Computed values

crystal & symmetry & system & theory & remark & result \\
\hline
hydroxylated monoclinic HfO$_2$ ($\bar{1}$11) facet with 2.3 terminal OH and 2.3 μ-OH groups per nm² & - & C atom (bonded to 2 O and C) of intact adsorbed acetic acid, adsorbate coverage of 0.76 per nm² & PBEsol ΔSCF on r²SCAN+rVV10 geometries & not checked against measurements; at best metastable, as a reacted form is lower; less sure, as electrons probably drifted into a level that the hole pulls down & chemical shift ΔE$_b$ of the carbon 1s binding energy relative to carbon bonded to 2 oxygen atoms and to carbon in AcOH vapour -1.03 eV \\
the reaction CNH2* → NH2* + C* on Al/Ir-terminated IrAl(110) & - & - & harmonic transition-state theory on rev-vdW-DF2 & this method missed its lab check on barriers; the surface itself rearranges & decadic logarithm of the forward rate coefficient in s⁻¹ at 200 °C -4.1; decadic logarithm of the forward rate coefficient in s⁻¹ at 300 °C -1.1; decadic logarithm of the forward rate coefficient in s⁻¹ at 400 °C 1.1; log10(k$_{rev}$/s⁻¹) at 300 °C, per site at unit coverages 7.4 \\
NH$_3$ on clean Si(100)-p(2×2) with buckled dimers & - & non-dissociative adsorption, θ = 0.85 nm⁻² & RPBE-D3//r²SCAN+rVV10 & the same calculation in r2SCAN+rVV10 missed its lab check & adsorbate binding energy E$_b$ (more negative = stronger binding) -1.33 eV \\
Si/C co-substituted wurtzite Al$_{0.67}$Sc$_{0.33}$N (2.08% of cation sites Si, 2.08% of anion sites C) & - & stress-free, Al$_{31}$Sc$_{16}$SiCN$_{47}$ SQS supercell, one configuration & HSE06 & not checked against measurements & cell parameter a 3.265 Å; c-axis lattice parameter 4.983 Å \\
gas-phase dissociative ionization e⁻ + 1-C4H8 → C2H5⁺ + C2H3 + 2 e⁻ & - & parent molecule: 1-butene & B2GP-PLYP-D3(BJ)//ωB97X-D3(BJ) & this method's mean absolute error is over its lab check's limit & thermochemical threshold at 0 K 12.26 eV \\
gas-phase reaction Zr(NHMe)(NMe2)3 → Zr(NMe2)3 + NHMe & - & - & a collision-limit estimate on CCSD(T)//PBE0-D3(BJ) & not checked against measurements & log10 of the upper-bound first-order rate constant (s⁻¹) in the high-pressure limit at 200 °C -24.1; log10 of the upper-bound first-order rate constant (s⁻¹) in the high-pressure limit at 300 °C -16.7; log10 of the upper-bound first-order rate constant (s⁻¹) in the high-pressure limit at 400 °C -11.4 \\
gallium nitride & - & P$_{\mathrm{N}}$-F$_{\mathrm{N}}$ complex, lowest-energy configuration for each charge state & HSE06 & not checked against measurements & V$_{rel}$ (q = +2, E$_F$ = VBM) 21.0 Å³; V$_{rel}$ (q = +2, E$_F$ = CBM) 33.2 Å³; dE_f/dε_∥ ((001) biaxial strain, tension positive, charge state +2, E$_F$ = E$_{VBM}$) -467 meV/%; strain derivative of the defect formation energy for uniaxial stress along [100] (tensile strain positive), charge state +2, E$_F$ at the VBM, minimum over defect orientations -164 meV/%; formation energy change per unit tensile strain under [100] uniaxial stress, highest value over orientations, q = +2, E$_F$ at the valence band maximum -149 meV/% \\
nucleophilic cleavage of the Si–Cl bond in SiH(SiH$_3$)$_2$–Cl (a cluster model for Si following a halogen etch) by the F⁻ anion in aqueous media & - & microsolvated by 3 extra waters, 1 mol/L etchant, associative route & PBE0-D3(BJ)/SMD//B3LYP-D4 & this method missed its lab check & G$_{rel}$ of the reactant complex (RC) at 25 °C, with the infinitely separated reactants set to zero 38.5 kJ/mol; free energy ΔG of the reaction intermediate referenced to infinitely separated reactants (adduct, 25 °C) -20.5 kJ/mol; Gibbs energy ΔG of the post-reactive complex relative to the reactants at infinite separation (25 °C) -26.2 kJ/mol \\
amorphous indium gallium zinc oxide with an atomic ratio of In:Ga:Zn = 5:1:6 & - & O atom (bonded to 4 Zn; 3.38 Å from the defect) at interstitial H (charge -1; as a hydroxyl; nearest metals Zn at 2.4 Å, Ga at 2.5 Å, Zn at 2.6 Å, In at 2.8 Å and In at 3.0 Å) & HSE06 on r²SCAN geometries & such values missed their lab check; a learned potential made the glass; it may ionize in a larger cell; metals trap two of the electrons, and in HSE06 such forms are almost never as stable as charge +1 & ¹⁷O quadrupole coupling C_Q (eQV_zz/h) -1.81 MHz \\
interstitial hydrogen in amorphous indium gallium zinc oxide (In:Ga:Zn = 1:4:1) & - & site-averaged (7 sites), 2 Ga around each site & HSE06 & a learned potential made the glass; not checked against measurements; in r2SCAN it would probably ionise first at some sites & lowest single-jump barrier, M–H → M′–H, charge -1 0.84 eV \\
β-Si$_3$N$_4$(0001) surface with 6.0 OH/nm² and 6.0 NH/nm² & - & recoil ejection of H from the surface, PKA: H with 1 H–O bond to the surface, depth from topmost atom: 0.07 Å, direction: outward normal, cell: 1.50 nm², temperature: 0 K & r2SCAN & not checked against measurements & energy required to fully detach neutral H without re-optimisation of any atomic positions 5.15 eV \\
Ge(111) with a monolayer of H (one on each outermost Ge atom) & - & etch step (*Ge)3GeH + H2O(g) + NH3(g) → (*Ge)3Ge(OH) + H2(g) + NH3(g) (H2O replacing H, with NH3 as the proton's relay), 1.25 nm² supercell & HSE06-D3(BJ)//r²SCAN+rVV10 & r2SCAN+rVV10 missed its lab check on barriers & activation barrier relative to the adsorbed reactants 1.45 eV; barrier height relative to the separated reactants 0.90 eV; reverse barrier from the adsorbed products 1.11 eV \\
an extra H atom in amorphous Ti42Si8N50 & - & mean over cells & r2SCAN & not checked against measurements; a learned potential made the glass & zero-point correction to the activation energy of permeation (from H2 gas) 0.01 eV \\
polar Pca2₁ phase of HfO$_2$ with 6.25 cat.% Si & - & (111) film, +1% biaxial strain, Hf$_{30}$Si$_2$O$_{64}$ SQS cell, homogeneous polarization switching with polar and spacer layers interchanged & LDA & not checked against measurements & energy barrier to polarisation reversal, ΔE$_b$ 60.9 meV per formula unit; ΔE(reversed − initial), same dopant site occupancy 0.0 meV per formula unit; spontaneous polarisation along c, taken as half the switched charge 42.4 μC/cm2 \\
α-PbO2-type TiO2 with 2 Ga for Ti and 1 Mo for Ti in 8 formula units & - & lowest arrangement found, stress-free & HSE06 on r²SCAN+rVV10 geometries & the same calculation in r2SCAN+rVV10 missed its lab check; these methods wrongly put other TiO2 phases below rutile; the α-PbO2-type cell's phonons weren't tested & total-energy difference (this phase minus rutile) -22.6 meV per formula unit \\
gallium arsenide & - & V$_{\mathrm{Ga}}$-N$_{\mathrm{As}}$ complex, charge -3, atom: N with 3 Ga at 1.92 Å, part of the defect & PBEsol ΔSCF on r²SCAN geometries & such values missed their lab check; one k-point can split like atoms by about 0.3 eV & N 1s core-level binding energy shift relative to substitutional N on the As site in charge state 0 -1.75 eV \\
Si-N cleavage reaction in the SiN_x wet etch by aqueous HCl (model cluster Si(OH)$_3$-N(SiH$_3$)$_2$) & - & 1 M pre-complexed etchant, +3 explicit H2O, direct reaction, no adduct formed & PBE0-D3(BJ)/SMD//B3LYP-D4 & this method missed its lab check; the change with temperature is unreliable; ωB97M-V's Si-N barriers are far below those from measured etch rates & base-10 logarithm of the per-bond Eyring rate in s⁻¹ at 80 °C and a pre-associated etchant concentration of 1 mol L⁻¹ 2.0 \\
interstitial Pd in amorphous Ti$_{42}$C$_{17}$N$_{41}$ & - & relaxed from the largest voids, site-averaged & PBEsol on r²SCAN geometries & not checked against measurements; a learned potential made the glass; the glass settled further at some sites & solution energy referenced to bulk Pd 0.14 eV \\
L12 scandium trialuminide & Pm$\bar{3}$m & Mg$_{\mathrm{Sc}}$ & PBEsol & not checked against measurements & formation energy relative to the unstrained crystal at -1.5% hydrostatic volume strain 20 meV; formation energy relative to the unstrained crystal at +1.5% hydrostatic volume strain -22 meV; change in defect formation energy at -2% biaxial strain in the (001) plane 27 meV; change in defect formation energy at +2% biaxial strain in the (001) plane -58 meV; ΔE$_f$ at -1% strain under uniaxial stress along [100] 7 meV; ΔE$_f$ at +1% strain under uniaxial stress along [100] -11 meV \\
α-cristobalite SiO2(101) with 4.9 single silanols per nm² & - & etch step (*O)2ZrF2 + H2O(g) → (*O)ZrF2(OH)···*OH (H2O adding across the Zr-O back bond; once the site has reacted with 1 HF; Zr in place of the reacting Si atom; the site also has a dative bond to *OH), 1.63 nm² cell & r²SCAN+rVV10 & not checked against measurements & binding energy of the reactant to the surface (negative if bound) -1.00 eV; E$_{rxn}$ (product minus isolated reactants) -0.25 eV; relative energy of the product at the best site found (separated reactants as zero) -0.32 eV \\
non-crystalline Al$_2$O$_3$ & - & one Kr atom, saddle point at a single cell's diffusion bottleneck, in an Al5O5 ring, centered 1.56 Å from the closest atom of the guest-free glass, closest contact d(Kr–O) = 2.46 Å & r²SCAN+rVV10 & a learned potential made the glass; bonds of the glass change; one of the path's saddles is unconfirmed, so the barrier may be too low; a lower path may be missing; the top is approximate, as no saddle converged & atoms-in-molecules (AIM) charge on krypton -0.06 e; displacement of the most displaced atom of the amorphous host 1.19 Å; strain energy of the glass network 3.47 eV; host distortion energy retained after the gas is removed 0.27 eV \\
molecular O$_2$ interstitial defect in low-density a-InGaZnO$_4$ (5.53 g/cc) & - & E$_F$ at the CBM, relative to O$_2$ gas & r2SCAN & a learned potential made the glass; not checked against measurements, and a related check on crystals missed; without dispersion & standard deviation of the formation energy across sites adjacent to voids in charge state 0 0.24 eV; standard deviation of the formation energy across sites adjacent to voids in charge state -1 0.31 eV; standard deviation of the formation energy across sites adjacent to voids in charge state -2 0.42 eV \\
reaction Ru(dmbd)(CO)3* → Ru(dmbd)(CO)2* + CO* on Ru(0001) & - & dmbd: 2,3-dimethylbutadiene & optB88-vdW//rev-vdW-DF2 & the same calculation in rev-vdW-DF2 missed its lab check; a ligand is bound by another atom than usual & activation barrier relative to the adsorbed reactant 0.27 eV \\
organosilicate glass (SiCOH) in porous form (methyl:Si = 2:3, cell formula Si$_{27}$C$_{18}$O$_{45}$H$_{54}$) & - & reaction Si-O + HCl → Si-Cl + H-O of one molecule with one Si-O bond, local geometry of one 1.63 Å bond selected for low product-state energy: target Si linked to 3 O and 1 C, outgoing O to 2 Si with a bridging angle of 151° & PBE0-D3(BJ) on r²SCAN+rVV10 geometries & the same calculation in r2SCAN+rVV10 missed its lab check on reaction energies; the glass is a bond-switching model & reaction energy ΔE referenced to the isolated molecule and the bare glass, negative if favorable -0.25 eV \\